With rev-vdW-DF2, we obtain for *RuF5 + *B → *RuF4 + *BF on Ru(0001) (remark: this method missed its lab check; further bonds break past the saddle) an activation energy relative to the separately adsorbed reactants of 0.66 eV.
Calculations on the step Mo(CH2CHCH2)* + H* ⟶ CH3CHCH2* + Mo* on the Mo(321) slab with optB88-vdW//rev-vdW-DF2 (remark: the same calculation in rev-vdW-DF2 missed its lab check; the saddle is only one stage's, and another may be higher; DFT didn't follow the whole path) yield an activation energy relative to the separately adsorbed reactants of 1.22 eV.
Calculations on c-[CCCH2CH2CHCHCH2CH]* + O* → c-[CCCH2CHCHCHCH2CH]* + OH* on Rh(211) with RPBE//rev-vdW-DF2 yield an activation energy relative to the separately adsorbed reactants of 1.76 eV.
Calculations on *CH3CH + *O → *CH2CH + *OH on Ir(211) with RPBE//rev-vdW-DF2 yield an activation energy relative to the separately adsorbed reactants of 1.83 eV.